crystal & space group & functional & result \\
\hline
In$_{2}$GaPAs$_{2}$ & Cm & PBEsol & lowest optical phonon at the zone centre (negative if imaginary) 56.12 cm⁻¹ \\
Ge5STe4 & Cm & MACE-MPA-0 (machine-learned potential) & lowest optical phonon at the zone centre (negative if imaginary) 40.08 cm⁻¹ \\
Fe$_{2}$PtNi & Pmmm & EAM (force field) & lowest optical phonon at the zone centre (negative if imaginary) 92.77 cm⁻¹ \\
Li$_{2}$NbBiO$_{6}$ & R-3 & PBEsol & lowest optical phonon at the zone centre (negative if imaginary) 123.9 cm⁻¹ \\
Al2PAs & R-3m & MACE-MPA-0 (machine-learned potential) & lowest optical phonon at the zone centre (negative if imaginary) 113.8 cm⁻¹ \\
MgZnSe$_{2}$ & P3m1 & PBEsol & lowest optical phonon at the zone centre (negative if imaginary) 50.47 cm⁻¹; mean electronic relative permittivity 5.978; long-wavelength refractive index (mean over directions) 2.445 \\
CdZn$_{4}$S$_{3}$Te$_{2}$ & R3m & Stillinger-Weber (force field) & lowest optical phonon at the zone centre (negative if imaginary) 41.55 cm⁻¹ \\
InGaNAs & R3m & PET-OMat-S (machine-learned potential) & lowest optical phonon at the zone centre (negative if imaginary) 70.14 cm⁻¹ \\
CoB$_{4}$ & Pnnm & PBEsol & lowest optical phonon at the zone centre (negative if imaginary) 151.5 cm⁻¹ \\
GeBi2Se2Te2 & R3m & LDA & lowest optical phonon at the zone centre (negative if imaginary) 37.82 cm⁻¹ \\
Ta$_{2}$WSi$_{6}$ & C222 & PBE & lowest optical phonon at the zone centre (negative if imaginary) 121.9 cm⁻¹ \\
Pb$_{4}$CdSTe$_{4}$ & R3m & PET-OMat-S (machine-learned potential) & lowest optical phonon at the zone centre (negative if imaginary) 19.92 cm⁻¹ \\
Mg2AsI & R3m & PET-OMAD-S (machine-learned potential) & lowest optical phonon at the zone centre (negative if imaginary) 38.99 cm⁻¹ \\
ZrSnS$_{2}$Se$_{2}$ & Pm & PET-OMAD-S+D3(BJ) (machine-learned potential) & lowest optical phonon at the zone centre (negative if imaginary) 53.62 cm⁻¹ \\
Ga5P3As2 & R3m & PBEsol & lowest optical phonon at the zone centre (negative if imaginary) 51.76 cm⁻¹ \\
SrLa & P-6m2 & PET-MAD-S 1.6 (machine-learned potential) & lowest optical phonon at the zone centre (negative if imaginary) 44.46 cm⁻¹ \\
Ti$_{2}$GaAl & Pmmm & PBE & lowest optical phonon at the zone centre (negative if imaginary) 144.5 cm⁻¹ \\
W$_{2}$MoS$_{3}$Se$_{3}$ & Cm & MACE-MPA-0+D3(BJ) (machine-learned potential) & lowest optical phonon at the zone centre (negative if imaginary) 70.89 cm⁻¹ \\
NaLiY$_{2}$Se$_{4}$ & C2/m & MACE-MPA-0 (machine-learned potential) & lowest optical phonon at the zone centre (negative if imaginary) 75.40 cm⁻¹ \\
HfZrN2 & P4/mmm & PET-OMAD-S (machine-learned potential) & lowest optical phonon at the zone centre (negative if imaginary) 171.7 cm⁻¹ \\
TaNbN & P4/nmm & PBE & lowest optical phonon at the zone centre (negative if imaginary) 96.66 cm⁻¹ \\
RuNiGe$_{2}$ & P4/mmm & PBEsol & lowest optical phonon at the zone centre (negative if imaginary) 105.2 cm⁻¹ \\
In4AlAs5 & I-4m2 & PBEsol & lowest optical phonon at the zone centre (negative if imaginary) 35.44 cm⁻¹ \\
Ni$_{3}$Sn$_{2}$Sb$_{2}$ & C2/m & LDA & lowest optical phonon at the zone centre (negative if imaginary) 97.67 cm⁻¹ \\